Simulation summary

HSE06 gives CrRuO4 (I41md) a net magnetization of 0.3 μB per atom.